First-principles data

Crystal, Space group, System, Method, Electron effective mass [mₑ]
F₄LiMgRb, #123, -, DFT (PBE), 0.57
ReO3-type aluminium fluoride, -, +1% equibiaxial strain in (001), r2SCAN meta-GGA, 0.56